* Li7CdMn6Se7Br7 (space group P3): r2SCAN+U+rVV10 maximum on-site magnetic moment 4.38 μB, magnetic polarization J 0.00 T, energy by which FM order is favored over the best competing order -44 meV per magnetic atom
* MoMn3AlAs4 (space group P4/m): r2SCAN+rVV10 maximum on-site magnetic moment 3.46 μB, magnetic polarization J 0.00 T, unsigned degree of spin polarisation at EF 0.00 %, energy by which FM order is favored over the best competing order -66 meV per magnetic atom
* SrMnAsF (space group P4/nmm): r2SCAN+U maximum on-site magnetic moment 4.23 μB, magnetic polarization J 0.00 T, energy by which FM order is favored over the best competing order -323.6 meV per magnetic atom
* Ti₂AsF (space group P4/mmm, tetragonal): r2SCAN+rVV10 maximum on-site magnetic moment 0.84 μB, magnetic polarization J 0.00 T, unsigned degree of spin polarisation at EF 0.00 %, energy by which FM order is favored over the best competing order -58 meV per magnetic atom
* NiSnSb₂S₆ (space group P2₁/c, monoclinic): r2SCAN+rVV10 maximum on-site magnetic moment 1.37 μB, magnetic polarization J 0.00 T, energy by which FM order is favored over the best competing order -14 meV per magnetic atom
* Ni₄Pd₄Cu (space group I4mm, tetragonal): DFT (r2SCAN) (remark: the magnetic order is undecided) maximum on-site magnetic moment 1.03 μB, magnetic polarization J 0.43 T, unsigned degree of spin polarisation at EF 63 %, energy by which FM order is favored over the best competing order 2 meV per magnetic atom
* Fe₂GaB₂ (space group I4₁/amd, tetragonal): DFT (r2SCAN) maximum on-site magnetic moment 1.56 μB, magnetic polarization J 0.77 T, unsigned degree of spin polarisation at EF 85 %, energy by which FM order is favored over the best competing order 46.2 meV per magnetic atom
* FeTaO₄ (space group Pca2₁, orthorhombic): DFT (r2SCAN) maximum on-site magnetic moment 3.64 μB, magnetic polarization J 0.00 T, energy by which FM order is favored over the best competing order -327.9 meV per magnetic atom [experiment: FeTaO4 (P42/mnm): ordered moment 2.96 μB (for Fe, 77 K)]